- monoclinic IrCoSi₂ [P2₁, no. 4]: PBE mean atomic volume 12 Å^3/atom